{"compound": "β-Ga2O3", "system": "In(Ga)-In(Ga) complex, charge 0, on the Ga site with 6 O at 1.94 to 2.07 Å, atom: In with 6 O at 2.07 to 2.21 Å, part of the defect", "method": "PBEsol ΔSCF on r²SCAN geometries", "remark": "such values missed their lab check, which had only other elements", "In 3d core-level binding energy shift relative to substitutional In on the Ga site in charge state 0 [eV]": 0.02}
{"compound": "single Mn_ad on Si(111) with all top-layer Si atoms singly F-terminated", "method": "HSE06//r²SCAN+rVV10", "remark": "the same calculation in r2SCAN+rVV10 missed its lab check on barriers; the program warned about an electronic state; functionals disagree on its spin; an idealized termination", "hopping diffusion barrier E_hop along the lowest-barrier direction [eV]": 0.125}
{"compound": "clean Si(001)-2×1, with its top two layers of Ge", "system": "neutral Bi atom on Si's site, 2.36 nm² cell", "method": "r²SCAN+rVV10", "remark": "this method missed its lab check; may include the trapping of the dopant's carrier; the reference's carrier lies at the surface, so it depends on that one's depth", "segregation energy from the ninth to the third atomic layer (between the dimer rows), negative if favourable [eV]": -0.59, "energy of the atom in the fourth layer between the dimer rows relative to the ninth layer [eV]": -0.37, "energy change on moving the atom from the ninth to the fourth layer, beneath a dimer row [eV]": -0.25, "ΔE_seg (L9 → L6), <0 favourable [eV]": -0.17}
{"compound": "clean Au(111)", "system": "surface Au atom (bonded to 2 H and 9 Au; 0.2 Å above the adsorbate-free surface's top heavy atom) beside the adsorbed product of the step H2 → H* + H* (H2 dissociates at a bond to H), coverage 0.86 per nm²", "method": "r²SCAN on r²SCAN+rVV10 geometries", "remark": "the real surface's full reconstruction is left out; the product may have lower forms", "Au Bader charge (ground state) [e]": 0.05, "QTAIM charge of Au in the presence of the core hole, including the hole's charge [e]": 0.36}
{"compound": "ScF3(100), fivefold site", "system": "ligand transfer F* + AlCl(CH3)2 → CH3* + AlFCl(CH3), which hands CH3 to a top Sc atom (originally bonded to 5 F; already with 1 CH3 in place of as many F), 1.62 nm² cell", "method": "rev-vdW-DF2//r²SCAN+rVV10", "remark": "not checked against measurements; a state may be metastable", "overall reaction energy for the lowest-energy surface structure found, separated reactants to separated products [eV]": 1.31}
{"compound": "wurtzite ZnO", "space_group": "P63mc", "system": "Cu(Zn)-Vac(O) complex, charge 0, spin 1/2, about Cs symmetry", "method": "HSE06", "remark": "this charge is never the stable one", "total spin-up minus spin-down population of the Cu atoms [electrons]": 0.78, "total spin-up minus spin-down population of the O atoms [electrons]": 0.22, "total spin-up minus spin-down population of the Zn atoms [electrons]": 0.00}
{"compound": "amorphous SiOₓ with x = 1.75 (modelled as Si40O70)", "system": "reaction Si-Si + NH3 → Si-NH2 + H-Si of one molecule with one Si-Si bond, at one 2.35 Å bond picked as typical, with the attacked Si bonded to 3 O and 1 Si, and the leaving Si to 3 O and 1 Si at angles of 102°, 103° and 132° to the bond", "method": "r²SCAN+rVV10", "remark": "this method missed its lab check on reaction energies; the glass is a bond-switching model; other bonds change too", "Gibbs free energy of reaction at 25 °C with each gas at 1 bar [eV]": 0.63, "Gibbs free energy of reaction at 400 °C with each gas at 1 bar [eV]": 1.32, "Gibbs free energy of reaction at 900 °C with each gas at 1 bar [eV]": 2.20}
{"compound": "Sn_4 cluster on the bare CoSi2(111) surface, Si-Co-Si trilayer termination", "system": "lowest form found, unreacted with the surface", "method": "r²SCAN+rVV10", "remark": "this method missed its lab check", "cluster binding energy per atom vs. separated adatoms on the surface (positive = bound) [eV]": -0.54, "adatom detachment energy (one atom, final state an isolated adatom) [eV]": -0.56, "Eb/n relative to isolated gas-phase atoms (positive = bound) [eV]": 4.09, "splitting energy into 2-atom + 2-atom adsorbed clusters [eV]": 0.33}